Task: estimate the r2SCAN+rVV10, from the optical spectrum result for FeNb8 in Fmmm, No. 69.
Answer: plasma energy of the free electrons 4.13 eV

Task: estimate the r2SCAN+rVV10 result for AsGeIr in Pmn2_1, No. 31.
Answer: formation energy -0.41 eV/atom

Task: estimate the DFT (r2SCAN) result for Mn2O5Sr2(120) surface in Pbam, No. 55.
Answer: surface energy 1.20 J/m2

Task: estimate the DFT (r2SCAN) result for Ag4Sb4Sr3 in Immm, No. 71.
Answer: volume 26.4 Å³/atom